DFT results

Calculations on orthorhombic Al<sub>3</sub>MgB<sub>8</sub> [Pmmm, orthorhombic] (under biaxial strain of +3.6% in the (001) plane) with GGA-PBEsol yield a density of states within about 0.4 eV of the Fermi level of 0.125 states/eV per atom, an energy relative to the unstrained cell of 31.04 meV/atom and a mean in-plane stress, positive in tension of 14.70 GPa.

Calculations on Sc2AlGaO6 [Cm] (+2.4% biaxial strain in the (010) plane, other dimensions held) with optB88-vdW yield a computed smallest direct gap of 2.585 eV.